Calculated properties

With r2SCAN molecular dynamics, we obtain for one impact of a neutral 25 eV F atom on bare Si(100), with buckled dimers (p(2×2)) (incident along the normal, on a line that passes 1.79 Å from Si at the top and 0.84 Å from Si 1.4 Å below the top, slab at 0 K, depths below the host's highest atom, negative above it) (remark: one trajectory, not a mean) a kinetic energy of the projectile (at 22.6 fs) of 16.98 eV, a kinetic energy of the projectile (at 24 fs) of 16.00 eV, a kinetic energy of the projectile (at 62.9 fs) of 8.04 eV, a kinetic energy of the projectile (at 183.7 fs) of 0.34 eV, a kinetic energy of the projectile (at 401.8 fs) of 0.41 eV and a kinetic energy of the projectile (at 560.2 fs) of 0.26 eV.
Calculations on one impact of a neutral 50 eV Ar atom on fluorinated monoclinic HfO2(-111), with 18.3 F per nm², after adding 6.1 HF per nm² (target at 0 K, bombarded at normal incidence, line of incidence 1.12 Å from H (2.2 Å below the surface) and 0.58 Å from O (2.9 Å below), depth zero at the highest host atom, negative on the vacuum side) with r2SCAN molecular dynamics (remark: the total energy wasn't well conserved; one trajectory, not a mean) yield a kinetic energy of the projectile (at 0.8 fs) of 50.01 eV, a kinetic energy of the projectile (at 5 fs) of 49.99 eV, a kinetic energy of the projectile (at 9.2 fs) of 49.94 eV, a kinetic energy of the projectile (at 13.4 fs) of 49.93 eV, a kinetic energy of the projectile (at 17.6 fs) of 49.96 eV and a kinetic energy of the projectile (at 21.8 fs) of 49.86 eV.